Computed values

crystal & symmetry & method & mean atomic volume [Å³ per atom] \\
\hline
Pt$_{5}$Ba$_{8}$ & Amm2, no. 38 & r2SCAN & 35.1 \\